Calculated properties

## ScGaInN₃ in Pm, no. 6
DFT (PBEsol) results
remark: doubtful: the cell and its end members may not have kept one structure
mixing enthalpy with respect to P21/m Sc₂InN₃ and P21/m Ga₂InN₃: 53.63 meV per atom